Computed values

InGa3SeS3 [P3m1] / PBE+D3(BJ) / heat of formation -0.64 eV atom⁻¹